DFT results

rev-vdW-DF2 gives the reaction HCOOH* → CHOH* + O* on Mo(110) precovered with 5.3 Br per nm² (1.12 nm² cell) (remark: the barrier may be too high, as the path starts above the reactants' lowest state) an O-C bond length in the transition state (breaking bond) of 1.67 angstrom, an abs(ν_imag) at the TS, rigid slab of 205 1/cm, a q_ads(TS), net Bader charge of -0.91 e and a ΔZPE‡ (forward) of -0.02 eV.
rev-vdW-DF2 predicts that the bond scission of adsorbed CO2 that gives CO* and O* on nickel (111) has an O-C bond length in the transition state (breaking bond) of 1.59 angstrom, an abs(ν_imag) at the TS, rigid slab of 422 1/cm, a q_ads(TS), net Bader charge of -0.90 e and a ΔZPE‡ (forward) of -0.08 eV.
rev-vdW-DF2 predicts that the bond scission of adsorbed CF2O that gives CF2* and O* on cobalt (0001) has an O-C bond length in the transition state (breaking bond) of 1.97 angstrom, an abs(ν_imag) at the TS, rigid slab of 241 1/cm, a q_ads(TS), net Bader charge of -0.94 e and a ΔZPE‡ (forward) of -0.04 eV.
rev-vdW-DF2 gives the bond scission of adsorbed HCOOH that gives CHOH* and O* on ruthenium (10-11) an O-C bond length in the transition state (breaking bond) of 1.87 angstrom, an abs(ν_imag) at the TS, rigid slab of 382 1/cm, a q_ads(TS), net Bader charge of -0.72 e and a ΔZPE‡ (forward) of -0.04 eV.